First-principles data

Within DFT-r2SCAN, Nb2CuAsS2 (#160) is found to have a ρ_calc of 6.36 g/cm^3, a cohesive energy Ec of 5.10 eV atom⁻¹ and a density of states at the Fermi level of 0.154 per eV per atom. Within DFT-r2SCAN, Ti3HfP4 (#156) is found to have a V/N of 16.1 Å³ per atom.